DFT results

r2SCAN on r2SCAN+rVV10 geometries gives a C atom (in a molecule with no bond to the surface; bonded to 2 H and 2 C; 0.9 Å below the adsorbate-free surface's top heavy atom) of intact adsorbed HexSH on amorphous SiO2 surface with OH at an areal density of 4.1 nm⁻² (coverage 0.69 × 10¹⁴ cm⁻²) (remark: one small patch, and a learned potential made the glass; the surface is metastable, as it has a lower form) a Bader charge on C in the ground state of 0.01 e, a final-state Bader charge of C, including the core-hole charge of -1.07 e and a number of electrons gained by the adsorbate on core-hole formation from Bader analysis, which overestimates the charge transfer of 0.08.